We ran r2SCAN on Cl substituting for Si at the coincidence interface of tetragonal MoSi2(110) with bcc Ta(110) (solute coverage 1 atom per 1.06 nm², 3:7 coincidence cell, 24.7° rotation, Ta strained 1.4% and -3.1%) (remark: not checked against measurements; an idealized interface, with no sites tried inside the Ta; the conductor would break within itself first) and found that its free-surface segregation energy from a substitutional site in bulk MoSi2 (negative if bound) (solute on the Ta fracture surface) is -6.18 eV.